Calculated properties

We ran r2SCAN meta-GGA on the magnesium–boron complex (Mg_Si–B_Si) in α-quartz silica (P3221) (charge 0, C1 symmetry, local vibrational mode: the 2nd highest of 4) (remark: its lab check passed, but had no case like this) and found that its isotope shift of the harmonic wavenumber (¹⁰B in place of ¹¹B at the defect's B) is 34.3 cm-1.
When interstitial Li next to interstitial O in diamond cubic Si (Fd-3m) (charge +1, Cs symmetry, local vibrational mode: the 3rd highest of 4, mainly a stretch of O-Li) is calculated with r2SCAN meta-GGA, the isotope shift of the harmonic wavenumber (¹⁸O in place of ¹⁶O at the defect's O) is -6.7 cm-1.
We ran r2SCAN meta-GGA on the nitrogen–germanium complex (N_i–Ge_Ga) in wurtzite gallium nitride (P63mc) (charge 0, Cs symmetry, local vibrational mode: the 4th highest of 5, in a phonon gap) (remark: its lab check passed, but had no case like this) and found that its isotope shift of the harmonic wavenumber (¹⁵N in place of ¹⁴N at the defect's N) is -5.4 cm-1 and its isotope shift of the harmonic wavenumber (¹⁵N in place of ¹⁴N at an N 1.43 Å from the defect's N) is -4.4 cm-1.
We ran r2SCAN meta-GGA on the lithium–silicon complex (Li_i–Si_Hf) in m-hafnium oxide (charge -1, C1 symmetry, local vibrational mode: the only one, mainly a stretch of O-Si) (remark: its lab check passed, but had no case like this; may lie within the host's longitudinal optical band) and found that its isotope shift of the harmonic wavenumber (³⁰Si in place of ²⁸Si at the defect's Si) is -4.2 cm-1.
When the hydrogen–vacancy complex (H_i–V_In) in IGZO (InGaZnO4) (P2/m) (Ga and Zn ordered in rows, charge -2, Cs symmetry, local vibrational mode: the highest of 3, mainly a stretch of O-H) is calculated with r2SCAN meta-GGA, the isotope shift of the harmonic wavenumber (D in place of the defect's H) is -977.1 cm-1, the harmonic H/D wavenumber ratio (D in place of the defect's H) is 1.374 and the isotope shift of the harmonic wavenumber (¹⁸O in place of ¹⁶O at an O 0.98 Å from the defect's H) is -11.7 cm-1.
We ran r2SCAN meta-GGA on the carbon self-interstitial in 4H-silicon carbide (4H polytype, charge -1, Cs symmetry, local vibrational mode: the 3rd highest of 4, mostly of atoms other than the defect's C) and found that its isotope shift of the harmonic wavenumber (¹³C in place of ¹²C at a C 1.43 Å from the defect's C) is -27.5 cm-1.
When a vacancy of O next to interstitial H in β-Ga2O3 (C2/m) (charge +1, at a 3-fold site of O, Cs symmetry, local vibrational mode: the only one, mainly a stretch of Ga-H) is calculated with r2SCAN meta-GGA (remark: the H fills the vacancy), the isotope shift of the harmonic wavenumber (D in place of the defect's H) is -472.8 cm-1 and the harmonic H/D wavenumber ratio (D in place of the defect's H) is 1.403.
We ran r2SCAN meta-GGA on the hydrogen–hydrogen complex (H_i–H_i) in 2H-aluminum nitride (charge 0, C3v symmetry, local vibrational mode: the highest of 3, mainly a stretch of H-H) and found that its isotope shift of the harmonic wavenumber (D in place of H at both of the defect's H) is -1254.0 cm-1 and its harmonic H/D wavenumber ratio (D in place of H at both of the defect's H) is 1.414.
We ran r2SCAN meta-GGA on interstitial H next to interstitial H in monoclinic ZrO2 (P21/c) (charge 0, C1 symmetry, local vibrational mode: the 2nd highest of 4, a rattling of H2 mixed with its rotation, which is far from harmonic) and found that its isotope shift of the harmonic wavenumber (D in place of H at both of the defect's H) is -347.1 cm-1 and its harmonic H/D wavenumber ratio (D in place of H at both of the defect's H) is 1.398.
When a vacancy of O next to interstitial H in α-Al2O3 (R-3c) (charge -3, C1 symmetry, local vibrational mode: the highest of 3) is calculated with r2SCAN meta-GGA, the isotope shift of the harmonic wavenumber (D in place of the defect's H) is -554.4 cm-1 and the harmonic H/D wavenumber ratio (D in place of the defect's H) is 1.395.
When interstitial nitrogen in bixbyite indium oxide (charge +3, C2 symmetry, local vibrational mode: the highest of 3) is calculated with r2SCAN meta-GGA (remark: its lab check passed, but had no case like this), the isotope shift of the harmonic wavenumber (¹⁵N in place of ¹⁴N at the defect's N) is -22.3 cm-1.
When a vacancy of Si next to interstitial H in zinc-blende SiGe (F-43m) (an ordered alloy, charge 0, Cs symmetry, local vibrational mode: the highest of 3, mainly a stretch of Ge-H) is calculated with r2SCAN meta-GGA (remark: a nearby empty level may soften the modes too much), the isotope shift of the harmonic wavenumber (D in place of the defect's H) is -590.7 cm-1 and the harmonic H/D wavenumber ratio (D in place of the defect's H) is 1.405.
When Mg on Si's site next to interstitial H in beta-Si3N4 (P63/m) (charge -1, C1 symmetry, local vibrational mode: the highest of 3 found about its light atoms, mainly a stretch of N-H) is calculated with r2SCAN meta-GGA (remark: further local modes may be missing; rough, as the stretch pulls hard on its neighbours), the isotope shift of the harmonic wavenumber (D in place of the defect's H) is -793.1 cm-1, the harmonic H/D wavenumber ratio (D in place of the defect's H) is 1.369 and the isotope shift of the harmonic wavenumber (¹⁵N in place of ¹⁴N at an N 1.04 Å from the defect's H) is -6.1 cm-1.
We ran r2SCAN meta-GGA on the hydrogen–nitrogen complex (H_i–N_Te) in zinc-blende ZnTe (charge 0, C3v symmetry, local vibrational mode: the highest of 5, mainly a stretch of N-H) and found that its isotope shift of the harmonic wavenumber (D in place of the defect's H) is -903.4 cm-1, its harmonic H/D wavenumber ratio (D in place of the defect's H) is 1.370 and its isotope shift of the harmonic wavenumber (¹⁵N in place of ¹⁴N at the defect's N) is -7.2 cm-1.
We ran r2SCAN meta-GGA on the hydrogen–boron complex (H_i–B_Be) in wurtzite beryllium oxide (charge -2, C1 symmetry, local vibrational mode: the 3rd highest of 3, a bend or wag of H across its bond to B) and found that its isotope shift of the harmonic wavenumber (¹⁰B in place of ¹¹B at the defect's B) is 2.3 cm-1.